DFT results

Within r2SCAN+rVV10//rev-vdW-DF2, the reaction Ru(cod)(CO)3(g) + 11 O2(g) → Ru(s) + 8 CO2(g) + 3 CO(g) + 6 H2O(g) (cod: 1,5-cyclooctadiene) (remark: this method missed its lab check, putting depositions too far uphill) is found to have an E_elec(products) − E_elec(reactants) of -42.50 eV, a Gibbs free energy of reaction at 200 °C and 1 bar partial pressure of each gas of -45.86 eV, a Gibbs free energy of reaction at 300 °C and 1 bar partial pressure of each gas of -46.56 eV and a Gibbs free energy of reaction at 400 °C and 1 bar partial pressure of each gas of -47.27 eV.
conversion of one MoI4(g) with 4 SiH(CH3)3(g) to Mo(s), releasing 4 SiI(CH3)3(g) and 2 H2(g) was studied in optB88-vdW//rev-vdW-DF2 (remark: this method missed its lab check, putting depositions too far uphill), where its E_elec(products) − E_elec(reactants) equals -2.37 eV, its Gibbs free energy of reaction at 200 °C and 1 bar partial pressure of each gas equals -2.71 eV, its Gibbs free energy of reaction at 300 °C and 1 bar partial pressure of each gas equals -2.77 eV and its Gibbs free energy of reaction at 400 °C and 1 bar partial pressure of each gas equals -2.84 eV.
Within r2SCAN+rVV10//rev-vdW-DF2, the reaction 1/2 [IrCl3]2(g) + 1/2 SiH3N(CH3)2(g) → Ir(s) + 1/2 SiHCl3(g) + 1/2 CH3NCH2(g) + 3/2 HCl(g) (remark: this method missed its lab check, putting depositions too far uphill) is found to have an E_elec(products) − E_elec(reactants) of -2.47 eV, a Gibbs free energy of reaction at 200 °C and 1 bar partial pressure of each gas of -3.51 eV, a Gibbs free energy of reaction at 300 °C and 1 bar partial pressure of each gas of -3.70 eV and a Gibbs free energy of reaction at 400 °C and 1 bar partial pressure of each gas of -3.90 eV.
the reaction Rh(CH2CHCH2)3(g) + 9/2 N2H4(g) → Rh(s) + 9 HCN(g) + 12 H2(g) was studied in r2SCAN+rVV10//rev-vdW-DF2 (remark: this method missed its lab check, putting depositions too far uphill), where its E_elec(products) − E_elec(reactants) equals 11.56 eV, its Gibbs free energy of reaction at 200 °C and 1 bar partial pressure of each gas equals -1.74 eV, its Gibbs free energy of reaction at 300 °C and 1 bar partial pressure of each gas equals -3.87 eV and its Gibbs free energy of reaction at 400 °C and 1 bar partial pressure of each gas equals -6.03 eV.